Simulation summary

PET-MAD-S 1.6 (machine-learned potential) predicts that α-quartz SiO2 (ε_biax = -3% in the (0001) plane, all other strains zero) has an energy relative to the unstrained cell of 6.978 meV/atom and a mean in-plane stress, positive in tension of -3.131 GPa.